Simulation summary

Compound & Symmetry & Theory & Result \\
\hline
monoclinic MoPb2NaF8 & P2/m & r²SCAN+U & Mo-projected spin moment magnitude from a calculation with spin-orbit coupling 1.75 μ_B \\
CsPbMnCl6 & P1 & r²SCAN+U+rVV10 & Mn-projected spin moment magnitude from a calculation with spin-orbit coupling 3.72 μ_B; net spin magnetic moment including spin–orbit interaction 4.00 μB per formula unit \\
tetragonal Pd9NbHf2 & P4/mmm & r²SCAN & Nb-projected spin moment magnitude from a calculation with spin-orbit coupling 0.77 μ_B; net spin magnetic moment including spin–orbit interaction 1.18 μB per formula unit \\
Na3Tl3RuO8 & C2/m & r²SCAN & Ru-projected spin moment magnitude from a calculation with spin-orbit coupling 1.22 μ_B; net spin magnetic moment including spin–orbit interaction 1.99 μB per formula unit \\
monoclinic UMg2Rb3Se6 & C2/m & r²SCAN+rVV10 & U-projected spin moment magnitude from a calculation with spin-orbit coupling 1.23 μ_B \\
tetragonal Cu2Te2O5Cl2 & P-4 & r²SCAN+U & Cu-projected spin moment magnitude from a calculation with spin-orbit coupling 0.68 μ_B \\
Sr3Ce2UN6 & C2/m & r²SCAN & Ce-projected spin moment magnitude from a calculation with spin-orbit coupling 0.45 μ_B; U-projected spin moment magnitude from a calculation with spin-orbit coupling 0.82 μ_B \\
orthorhombic OsNpCsO6 & Imma & r²SCAN & Np-projected spin moment magnitude from a calculation with spin-orbit coupling 0.96 μ_B; Os-projected spin moment magnitude from a calculation with spin-orbit coupling 0.91 μ_B; net spin magnetic moment including spin–orbit interaction 0.07 μB per formula unit \\
monoclinic SnVP2O8 & P2_1/m & r²SCAN+U & V-projected spin moment magnitude from a calculation with spin-orbit coupling 2.23 μ_B \\
Sc4ZrAu5 & Pmmm & r²SCAN & Zr-projected spin moment magnitude from a calculation with spin-orbit coupling 0.50 μ_B; net spin magnetic moment including spin–orbit interaction 0.81 μB per formula unit \\
Na3Pu3SnSe8 & R-3m & r²SCAN+rVV10 & Pu-projected spin moment magnitude from a calculation with spin-orbit coupling 4.56 μ_B; net spin magnetic moment including spin–orbit interaction 14.19 μB per formula unit \\
tetragonal Cu2TlCs2F7 & I4/mmm & r²SCAN & Cu-projected spin moment magnitude from a calculation with spin-orbit coupling 0.75 μ_B \\
Tl3Mn2ZrTe6 & C2/m & r²SCAN+rVV10 & Mn-projected spin moment magnitude from a calculation with spin-orbit coupling 4.37 μ_B; net spin magnetic moment including spin–orbit interaction 9.36 μB per formula unit \\
orthorhombic NpCoCsS3 & Cmcm & r²SCAN+rVV10 & Co-projected spin moment magnitude from a calculation with spin-orbit coupling 1.93 μ_B; Np-projected spin moment magnitude from a calculation with spin-orbit coupling 2.88 μ_B \\
monoclinic Pu2CrCs2Se6 & C2/m & r²SCAN+rVV10 & Cr-projected spin moment magnitude from a calculation with spin-orbit coupling 3.01 μ_B; Pu-projected spin moment magnitude from a calculation with spin-orbit coupling 4.33 μ_B; net spin magnetic moment including spin–orbit interaction 11.72 μB per formula unit \\
Ba3MnSn2O9 & P-3m1 & r²SCAN+U & Mn-projected spin moment magnitude from a calculation with spin-orbit coupling 2.69 μ_B \\
monoclinic ULi2KBr6 & C2/c & r²SCAN+U & U-projected spin moment magnitude from a calculation with spin-orbit coupling 2.67 μ_B; net spin magnetic moment including spin–orbit interaction 2.90 μB per formula unit \\
RuAuZn2 & P4/mmm & r²SCAN & Ru-projected spin moment magnitude from a calculation with spin-orbit coupling 0.27 μ_B; net spin magnetic moment including spin–orbit interaction 0.29 μB per formula unit \\
monoclinic NpLa2Na3Te6 & C2/m & r²SCAN+rVV10 & Np-projected spin moment magnitude from a calculation with spin-orbit coupling 3.70 μ_B \\
tetragonal Pt2Rh9Fe & P4/mmm & r²SCAN & Fe-projected spin moment magnitude from a calculation with spin-orbit coupling 3.38 μ_B; net spin magnetic moment including spin–orbit interaction 4.16 μB per formula unit \\
monoclinic URb2Cl6 & P2_1/c & r²SCAN+U & U-projected spin moment magnitude from a calculation with spin-orbit coupling 1.77 μ_B; net spin magnetic moment including spin–orbit interaction 1.90 μB per formula unit \\
trigonal Ag2Pt3Pd & P-3m1 & r²SCAN & Pd-projected spin moment magnitude from a calculation with spin-orbit coupling 0.40 μ_B; net spin magnetic moment including spin–orbit interaction 0.69 μB per formula unit \\
triclinic TaMnO4 & P-1 & r²SCAN+U & Mn-projected spin moment magnitude from a calculation with spin-orbit coupling 3.33 μ_B \\
CrIrPt2 & P4mm & r²SCAN & Cr-projected spin moment magnitude from a calculation with spin-orbit coupling 2.55 μ_B \\